First-principles data

We ran rVV10 on ordered W₀.₅Mo₀.₅SSe (P2/m) and found that its lowest optical phonon at the zone centre (negative if imaginary) is 23.55 cm⁻¹.
When TlCs₂Sb (P2₁/m) is calculated with PET-MAD-S 1.6 (machine-learned potential), the lowest optical phonon at the zone centre (negative if imaginary) is 20.99 cm⁻¹.
We ran PET-OMat-S (machine-learned potential) on ordered Cd₀.₆Hg₀.₄S₀.₄Te₀.₆ (R3m) and found that its lowest optical phonon at the zone centre (negative if imaginary) is 15.89 cm⁻¹.
When Fr2WBr6 (Fm-3m) is calculated with PBEsol, the lowest optical phonon at the zone centre (negative if imaginary) is 37.06 cm⁻¹.
When Ni₂IrSb₆ (P-31m) is calculated with PBEsol, the lowest optical phonon at the zone centre (negative if imaginary) is 78.95 cm⁻¹.
When OsCrKO₆ (P312) is calculated with PBEsol (remark: not the ground state; doubtful), the lowest optical phonon at the zone centre (negative if imaginary) is 97.12 cm⁻¹.
We ran PET-OMat-S (machine-learned potential) on MgCdHgS3 (Imm2) and found that its lowest optical phonon at the zone centre (negative if imaginary) is 35.14 cm⁻¹.
When V₂TiSi₆ (C222) is calculated with SevenNet-l3i5 (machine-learned potential), the lowest optical phonon at the zone centre (negative if imaginary) is 110.9 cm⁻¹.
We ran PBEsol on Ni₄PtFeMn₄ (P4mm) and found that its lowest optical phonon at the zone centre (negative if imaginary) is 74.07 cm⁻¹.
When Au₃RhHf₂ (P4mm) is calculated with PET-OMat-S (machine-learned potential), the lowest optical phonon at the zone centre (negative if imaginary) is 67.45 cm⁻¹.
When Ag₂GeS₃ (Cc) is calculated with PBEsol, the lowest optical phonon at the zone centre (negative if imaginary) is 23.64 cm⁻¹.
When Sc2ZrPd3 (P4/mmm) is calculated with PET-OMAD-S (machine-learned potential), the lowest optical phonon at the zone centre (negative if imaginary) is 69.24 cm⁻¹.
When ordered Hg₀.₅Zn₀.₅Se (Pna2₁) is calculated with Stillinger-Weber (force field), the lowest optical phonon at the zone centre (negative if imaginary) is 53.53 cm⁻¹.
We ran PET-OMat-S+D3(BJ) (machine-learned potential) on AuKBr₃ (C2/m) and found that its lowest optical phonon at the zone centre (negative if imaginary) is 27.97 cm⁻¹.
When NiPdPtMo (P4mm) is calculated with EAM (force field) (remark: doubtful: it relaxed to a cell whose proportions differ from the given one's by over 8%), the lowest optical phonon at the zone centre (negative if imaginary) is 88.05 cm⁻¹.
When AlHfC₂ (P4/mmm) is calculated with PET-OMat-S (machine-learned potential), the lowest optical phonon at the zone centre (negative if imaginary) is 189.4 cm⁻¹.
When SnAu₃Pd₄ (I4/mmm) is calculated with PET-OMAD-S (machine-learned potential), the lowest optical phonon at the zone centre (negative if imaginary) is 86.31 cm⁻¹.
We ran rVV10 on ZrSnO₃ (R-3) and found that its lowest optical phonon at the zone centre (negative if imaginary) is 90.08 cm⁻¹.
We ran PBEsol on Al₂WTi₃C₂ (P3m1) and found that its lowest optical phonon at the zone centre (negative if imaginary) is 86.74 cm⁻¹.
When In₅NiY₃ (P-62m) is calculated with PBEsol, the lowest optical phonon at the zone centre (negative if imaginary) is 80.96 cm⁻¹.
When Ga₂Rh₂Sr (I4/mmm) is calculated with PET-OMat-S (machine-learned potential), the lowest optical phonon at the zone centre (negative if imaginary) is 102.2 cm⁻¹.
When CuAgCo₂ (I4/mmm) is calculated with MACE-MPA-0 (machine-learned potential), the lowest optical phonon at the zone centre (negative if imaginary) is 87.07 cm⁻¹.
We ran PBEsol on MgHf2C (R3m) and found that its lowest optical phonon at the zone centre (negative if imaginary) is 114.4 cm⁻¹.
When Ca3InO (P63/mmc) is calculated with PBEsol, the lowest optical phonon at the zone centre (negative if imaginary) is 65.88 cm⁻¹.